First-principles data

[transition-state theory on HSE06-D3(BJ)//r²SCAN+rVV10 with a ωB97M-V cluster correction] (101) surface of α-cristobalite SiO2 with 4.9 Q³ silanols per nm², reaction O-H* + Si3H8 → O-SiH2(SiH3)* + SiH4 (first ligand exchange), A_cell = 1.63 nm² (remark: r2SCAN+rVV10 missed its lab check on barriers): log10 of the rate of crossing the barrier in s⁻¹ (from the gas at 1 Torr, per free site, 100 °C) = -16.9, log10 of the rate of crossing the barrier in s⁻¹ (from the gas at 1 Torr, per free site, 200 °C) = -13.2, log10 of the rate of crossing the barrier in s⁻¹ (from the gas at 1 Torr, per free site, 300 °C) = -10.8, log10 of the rate of crossing the barrier in s⁻¹ (from the gas at 1 Torr, per free site, 400 °C) = -9.1, log10 of the rate constant of crossing the barrier in s⁻¹ (from the adsorbed state, 100 °C) = -12.5, log10 of the rate constant of crossing the barrier in s⁻¹ (from the adsorbed state, 200 °C) = -7.5
[G0W0@ωB97X-D3(BJ)//ωB97X-D3(BJ)] gaseous PdBr2, name: palladium dibromide (remark: not checked against measurements): binding energy of occupied level 7 (counted from the highest, with levels of like energy grouped) = 13.0 eV, binding energy of occupied level 8 (counted from the highest, with levels of like energy grouped) = 13.1 eV, binding energy of occupied level 9 (counted from the highest, with levels of like energy grouped) = 23.8 eV
[DD-PBE0 on HSE06 geometries] HfZrO4 in Pc, No. 7, fluorine–strontium defect pair (FO–SrHf), polar orthorhombic phase, Hf and Zr in alternate (001) planes, charge 0, spin 1/2, on the O site with 2 Hf and 1 Zr at a mean 2.11 Å, about C1 symmetry, nucleus: Hf with 7 O at 2.01 to 2.25 Å, 2.19 Å from the atom with the most spin (remark: this charge is never the stable one; the defect's images may have set the spin's place; the isotropic part lacks core polarization): isotropic ¹⁷⁷Hf hyperfine coupling a = -23.0 MHz, axial ¹⁷⁷Hf hyperfine coupling b (A∥ = a + 2b) = -0.71 MHz
[HSE06 on r²SCAN+rVV10 geometries] polar orthorhombic Hf0.25Zr0.75O2 (space group 29) with cation-site Sc at 12.5% and compensating O vacancies on 3.12% of the O sublattice, σ = 0, Zr21Hf7Sc4O62 SQS (one configuration), homogeneous P reversal through P4_2/nmc: theoretical band gap (at the transition state) = 5.40 eV
[rev-vdW-DF2] NiSi(010) surface step SiF2I2(ad) → SiF2I(ad) + I(ad) (Ni/Si-terminated, cell edges b < a < c) (remark: this method missed its lab check): activation barrier from the adsorbed reactant = 0.11 eV, energy of the transition state relative to the gas-phase reactant = -0.53 eV
[harmonic transition-state theory on RPBE//rev-vdW-DF2] the reaction CH3CH(CH3)OH* → CH3C(CH3)OH* + H* on Pt(111) (remark: further bonds break past the saddle; the reactant is unbound in this method, so this means little): log10 of the forward rate constant in s⁻¹ (200 °C) = 9.1, log10 of the forward rate constant in s⁻¹ (300 °C) = 9.8, log10 of the forward rate constant in s⁻¹ (400 °C) = 10.3
[r²SCAN-D4/SMD//B3LYP-D4] the aqueous reaction H2O + Zn(OH)(SH)(H2O)2 → H2S + Zn(OH)2(H2O)2, undissociated molecules at 1 mol/L in pure water, no explicit solvent (remark: checked against only a few measurements): Gibbs energy of reaction at 25 °C = 49.5 kJ/mol
[HSE06 on r²SCAN geometries] amorphous 1:3:6 indium-gallium-zinc oxide, O atom (bonded to 1 Ga and 2 Zn at 1.90 to 2.01 Å), defect-free, melt-quenched sample 6 (remark: such values missed their lab check; a learned potential made the glass): quadrupole coupling C_Q of ¹⁷O = 5.09 MHz
[r²SCAN + T-matrix and Boltzmann transport] monoclinic HfO2, chromium dopant on a hafnium site (CrHf), orientation-averaged, defect charge -1, spin moment 3 μB, concentration 1·10²⁰ cm⁻³, neglecting scattering by free electrons and holes (remark: this method missed its lab check on dopants that give free carriers; leaves out scattering by the defect's spin or reorientation; the host's anharmonic force constants fit less well than usual): lattice thermal conductivity at 300 K (with only the defect's mass change) = 12.3 W/(m K)
[r²SCAN] 2H-WSe2, vacancy–hydrogen defect pair (V_W–H_i), 2H polytype, at the measured lattice, charge -2, Cs but nearly C2v symmetry, local vibrational mode: the highest of 3: harmonic wavenumber = 1239 cm-1, harmonic wavenumber (D in place of the defect's H) = 878 cm-1
[LAK on r²SCAN geometries] ZnO (P63mc) with Re on 2.78% of the Zn sites (1.2×10²¹ cm⁻³), periodic array of neutral dopants, at the undoped r2SCAN lattice, site symmetry 1, no spin-orbit coupling (remark: not checked against measurements; another form is close in energy, and other methods may prefer it): magnetic moment per dopant = 3 μB, magnetic moment on Re = 2.41 μB, magnetic moment on Re's neighbors = 0.30 μB
[harmonic transition-state theory on r²SCAN+rVV10//rev-vdW-DF2] reaction SiN(CH3)2* → N(CH3)2* + Si* on Sc/Si-terminated ScSi(010) (axes c < a < b) (remark: the same calculation in rev-vdW-DF2 missed its lab check on barriers): log10 of the forward rate constant in s⁻¹ (200 °C) = 9.2, log10 of the forward rate constant in s⁻¹ (300 °C) = 9.9, log10 of the forward rate constant in s⁻¹ (400 °C) = 10.4, log10 of the backward rate constant in s⁻¹ (300 °C, per site at unit coverages) = 4.6
[r²SCAN] amorphous Ga-Zn oxide (Ga:Zn = 1:1), Ga atom (bonded to 4 O; 2.84 Å from the defect) at an O vacancy (charge 0; the missing O was bonded to 1 Ga and 2 Zn; nearest metals Ga at 1.5 Å, Zn at 1.8 Å, Zn at 2.1 Å, Ga at 2.8 Å and Ga at 3.3 Å) (remark: not checked against measurements; a learned potential made the glass; with the core hole its sign may differ): initial-state Ga 1s binding-energy shift (relative to its element's mean in the defect-free film) = 0.32 eV, initial-state Ga 1s binding-energy shift (relative to the same atom without the defect) = 0.12 eV
[r²SCAN+rVV10 on rescaled r²SCAN geometries] PtAl2 in Fm-3m, No. 225, S trapped at a vacancy of Al, S coordinated by 4 Pt and 6 Al (remark: not checked against measurements; the lowest interstitial has a host atom off its site, which may take a high barrier to reach; in the undisturbed crystal it would dissolve less, bind to vacancies much more strongly and perhaps move faster): binding energy of interstitial S to the vacancy (positive if they attract, without zero-point energy) = 0.73 eV, binding energy of interstitial S to the vacancy (positive if they attract, with zero-point energy from r2SCAN) = 0.72 eV
[r²SCAN+rVV10] (0001)-cut slab of B4 (wurtzite, P63mc) ZnO with 10 cationic layers and vacuum on both sides, 2×2 lateral cell, O²⁻-rich positive face and O²⁻-deficient negative face, 1 ions each per 36 Å² cell (remark: not checked against measurements; the relaxation didn't fully converge): mean cation Bader charge in cation layer 1 (counted from the polarization's positive face) = 1.24 e, mean cation Bader charge in cation layer 2 (counted from the polarization's positive face) = 1.26 e, mean cation Bader charge in cation layer 3 (counted from the polarization's positive face) = 1.27 e, mean cation Bader charge in cation layer 4 (counted from the polarization's positive face) = 1.27 e, mean cation Bader charge in cation layer 5 (counted from the polarization's positive face) = 1.27 e, mean cation Bader charge in cation layer 6 (counted from the polarization's positive face) = 1.27 e
[ωB97M-V/SMD//B3LYP-D4] the third intermediate in the aqueous cleavage of the Si-O bond of SiF3-OAl(OH)2(H2O) (a cluster model of a silicate of Al) by H3PO4, 3 further explicit waters, etchant at 1 mol/L, associative path; at this point: adduct: Si-O Wiberg bond order (bond to the leaving group) = 0.45, intrinsic atomic orbital charge on the central Si = 1.95 e, intrinsic atomic orbital charge on the leaving O = -0.84 e